When AlTlO2 (space group Ima2) is calculated with r2SCAN+rVV10, the mass per unit volume is 7.41 g/cm3, the energy relative to the most stable decomposition products is 2 meV/atom and the atomisation energy per atom is 5.30 eV per atom.

We ran DFT-r2SCAN on Re2TiO6 (space group P-31m) and found that its mass per unit volume is 9.23 g/cm3, its energy relative to the most stable decomposition products is 49 meV/atom and its atomisation energy per atom is 6.25 eV per atom.

When PdRb6Ge4Cl24 (space group Cm) is calculated with r2SCAN+rVV10, the mass per unit volume is 2.93 g/cm3, the energy relative to the most stable decomposition products is 26 meV/atom and the atomisation energy per atom is 3.15 eV per atom.

When In3AsS3 (space group Cm) is calculated with r2SCAN+rVV10, the mass per unit volume is 4.47 g/cm3, the energy relative to the most stable decomposition products is 73 meV/atom and the atomisation energy per atom is 3.47 eV per atom.

When NiNbB (space group Pnma) is calculated with DFT-r2SCAN, the mass per unit volume is 8.21 g/cm3, the energy relative to the most stable decomposition products is -14 meV/atom, the atomisation energy per atom is 6.38 eV per atom and the D(EF) is 0.13 per eV per atom.

We ran DFT-r2SCAN on ZrTaSiBO8 (space group I-4m2) and found that its mass per unit volume is 6.15 g/cm3, its energy relative to the most stable decomposition products is 89 meV/atom and its atomisation energy per atom is 7.02 eV per atom.

When VTaO5 (space group Cc) is calculated with r2SCAN+U, the mass per unit volume is 6.61 g/cm3 and the energy relative to the most stable decomposition products is 78 meV/atom.

When VBiO3 (space group P2_1/c) is calculated with r2SCAN+U, the mass per unit volume is 8.51 g/cm3.